Formula, Space group, Theory, V/N [Å3/atom]
AgSc(SeO₄)₂, No. 12, r2SCAN meta-GGA, 15
SrFeIrO₆, No. 149, r2SCAN+U, 14
PdSb2F12, P-1, r2SCAN+rVV10, 14
Cu₂CdSnSe₃S, No. 8, r2SCAN meta-GGA, 24